Computed values

Crystal  System  Method  Remark  Energy of the transition state relative to the gas-phase reactant [eV]
the reaction HCOOH* → HCOO* + H* on Mo(110) precovered with 10.7 F per nm²  1.12 nm² cell  r2SCAN+rVV10//rev-vdW-DF2  the same calculation in rev-vdW-DF2 missed its lab check on clean surfaces' barriers; the layer has a lower arrangement that the search missed; the barrier may be too high, as the path starts above the reactants' lowest state; any barrier to entering the layer is left out  -0.75
reaction Rh(EtCp)(cod)* → Rh(cyclo[C(CHCH3)CHCHCHCH])(cod)* + H* on Rh(111) precovered with 1.3 (EtCp) per nm²  1.57 nm² cell, cod: 1,5-cyclooctadiene  r2SCAN+rVV10//rev-vdW-DF2  the same calculation in rev-vdW-DF2 missed its lab check on clean surfaces' barriers; any barrier to entering the layer is left out; the slab's lower magnetic state isn't used  -1.30
reaction Ru(EtCp)(dmpd)* → Ru(cyclo[C(CHCH3)CHCHCHCH])(dmpd)* + H* on Ru(0001) precovered with 0.6 dmpd per nm²  1.59 nm² cell, dmpd: 2,4-dimethylpentadienyl  RPBE//rev-vdW-DF2  any barrier to entering the layer is left out  1.54